Within r²SCAN, monoclinic Ba3Cu2Sn4 in C2/m, #12 is found to have a CIELAB lightness L* of 67, a CIELAB a* of 6, a CIELAB b* of -2 and a CIELAB chroma C* of 7.